Mn5O8 (C2/m); r²SCAN+U+rVV10; elongation of the equilibrium morphology 1.03; flatness of the equilibrium crystal habit 1.26; percentage of total facet area from the dominant form in the equilibrium morphology 27 %; area-weighted mean surface energy from the Wulff construction 1.25 J m⁻²; E_f of a 5 nm nanoparticle -1.872 eV atom⁻¹; sphericity (Wulff construction) 0.93